DFT results

Within DFT-PBEsol, NiPdGeSi in Pm, No. 6 (ε_biax = -2% in the (100) plane) is found to have a largest Ni–ligand distance in the first coordination shell of 2.935 angstrom and a lattice strain perpendicular to the (100) planes of 2.407 %.

Within PET-MAD-S 1.6 (machine-learned potential), a nanosheet of HfSnSe₄ (same cell size and shape as HfSnS₄) is found to have a lowest Γ-point phonon frequency excluding acoustic modes (imaginary reported as negative) of 53.30 cm⁻¹.

Within DFT-PBEsol, FeNi₂Cu in R3m, No. 160 is found to have a ΔH_f of 0.04 eV per atom.

CdCoAl4 in Pmma was studied in MACE-MPA-0 (machine-learned potential), where its ΔH_f equals -0.18 eV per atom.